Simulation summary

crystal & theory & remark & result \\
\hline
4H-SiC–a-In0.5Ta0.5O1.71N0.19 interface & DFT-r2SCAN & a learned potential made the glass & insulator mass density ρ 7.235 g/cm³ \\
orthorhombic YAlO3(001)/rutile-type RuO2(100) & r2SCAN+rVV10 & this method missed its lab check & out-of-plane ε_∞ of the film 3.94 \\
film of Bi3Fe on a-SiO2 & DFT-r2SCAN & a learned potential made the glass & metal gate effective work function 4.025 eV; workfunction of the detached gate metal 4.046 eV; unrelaxed W_sep 0.037 J m-2 \\
rhombohedral Ba3As2O8(0001)/rhombohedral MoS2(0001) & r2SCAN+rVV10 & - & ideal work of separation (W_sep) 0.34 J m-2; closest atomic contact across the interface 3.47 Å; interface dipole Δ -0.40 eV \\
film of Cd3La on a-Al2O3 & DFT-r2SCAN & a learned potential made the glass; this method failed a lab check: effective work function on HfO₂ & metal gate effective work function 3.621 eV \\
MgPSe3/InSe heterobilayer & HSE06 with r2SCAN's spin-orbit shift & - & theoretical band gap E_g of InSe 2.388 eV; theoretical band gap E_g of MgPSe3 3.039 eV \\
tetragonal CdSnP2(110) covered by cubic InP(110) & DFT-HSE06 & not checked against measurements & VBM of InP relative to CdSnP2 -0.03 eV; CBM of InP relative to CdSnP2 0.15 eV \\
In(101) in contact with K-terminated cubic perovskite-structured KMgF3(001) & r2SCAN+rVV10 with HSE06 band edges & - & n-type SBH 4.28 eV \\